* α-Al<sub>2</sub>O<sub>3</sub>, Br<sub>O</sub> center, charge +1, atom: Al with 5 O at 1.75 to 2.10 Å and 1 Br at 2.31 Å, 2.3 Å from the defect: HSE06 ΔSCF on r2SCAN geometries (remark: such values missed their lab check, which had only other elements) binding-energy shift of the Al 2p photoemission peak from its position in the defect-free material 0.61 eV
* wurtzite AlN in P63mc, B on Al's site next to interstitial H, charge -1, atom: Al with 1 H at 1.83 Å, 4 N at 1.90 to 1.92 Å and 1 B at 2.47 Å, 1.8 Å from the defect: HSE06 ΔSCF on r2SCAN geometries (remark: such values missed their lab check, which had only other elements) binding-energy shift of the Al 2p photoemission peak from its position in the defect-free material -0.42 eV
* amorphous Al2O3 on amorphous SiO2, Al atom (bonded to 3 O at 1.73 to 1.88 Å; 1.6 Å from the defect's centre; 1.1 Å into the amorphous Al2O3 from the interface) at an O vacancy (charge 0; 1.2 Å into the amorphous Al2O3 from the interface) in a stack: PBEsol ΔSCF on HSE06 geometries (remark: atoms' shifts narrowly missed their lab check; one small model of the interface; the frozen core made Al's shifts 12% off in test molecules) Al 2p core-level shift with respect to the mean binding energy in the interior of a-Al<sub>2</sub>O<sub>3</sub> without the defect -0.84 eV, initial-state Al 2p CLS vs. the mean line of the defect-free a-Al<sub>2</sub>O<sub>3</sub> interior -0.29 eV, total minus initial-state Al 2p BE shift, both measured from the mean line inside the amorphous Al<sub>2</sub>O<sub>3</sub> with the defect absent -0.55 eV